Calculated properties

1. Y2MnSe4 (I4_1/amd), indium at the manganese position (In_Mn), 1 of 4 replaced: r2SCAN+rVV10 substitution energy E_sub 1.01 eV
2. Ca6Pd5 (C2/m), platinum at the palladium position (Pt_Pd) (site 1 of 3), 1 of 15 replaced: SOGGA substitution energy E_sub -0.50 eV
3. NbRu2Pt (P4/mmm), molybdenum at the niobium position (Mo_Nb), 1 of 8 replaced: r2SCAN substitution energy E_sub 1.01 eV
4. RuIr3 (P63/mmc), Co substituting for Ru, 1 in 6: r2SCAN substitution energy E_sub 0.02 eV